First-principles data

- Fe7Ni2, (0001) slab, about 7 Å thick ({111} on the underlying cubic axes), with Ru for the outermost Fe: r2SCAN meta-GGA density of states N(E) averaged over approximately E_F ± 0.2 eV 0.685 states/eV per atom, spin polarisation near the Fermi level -48.69 %, highest spin magnetic moment among all atomic sites 3.046 μ_B
- Co2Ni3(110) surface (I4/mmm), 3.4 Å film: r2SCAN meta-GGA density of states N(E) averaged over approximately E_F ± 0.2 eV 1.119 states/eV per atom, spin polarisation near the Fermi level -68.71 %, highest spin magnetic moment among all atomic sites 2.026 μ_B